Simulation summary

| Compound | Method | Bulk modulus [GPa] |
|---|---|---|
| langasite-type catangasite | rVV10 | 106 |